TiIr2Ga (I4/mmm, no. 139), (1 0 0)-oriented surface, slab thickness = 6.1 Å
functional: optPBE-vdW
calculated bandgap energy: 0.00 eV